Within CCSD(T)//ωB97X-D3(BJ), SnH3⁻ formation through loss of neutral NCO in DEA to gaseous SnH3(NCO) (remark: not checked against measurements) is found to have a thermochemical threshold energy at 0 K of 2.05 eV.
the gas-phase dissociative electron attachment e⁻ + SnH3(OiPr) → SnH2(OiPr) + H⁻ was studied in PBE0-D3(BJ)//ωB97X-D3(BJ) (remark: not checked against measurements), where its thermochemical threshold energy at 0 K equals 2.40 eV.
the gas-phase ion-pair formation e⁻ + iPr-fmd → (CH3)2CHNCNCH(CH3)2⁺ + H⁻ + e⁻ (parent molecule: the neutral radical of the N,N'-diisopropylformamidinato ligand) was studied in B2GP-PLYP-D3(BJ)//ωB97X-D3(BJ) (remark: not checked against measurements), where its thermochemical threshold energy at 0 K equals 9.09 eV.
Within r²SCAN-D4//ωB97X-D3(BJ), the gas-phase dissociative ionization e⁻ + RhCp(thf) → Rh(thf) + Cp⁺ + 2 e⁻ (thf: tetrahydrofuran) (remark: not checked against measurements; a ground state's spin is unsure) is found to have a thermochemical threshold energy at 0 K of 11.82 eV.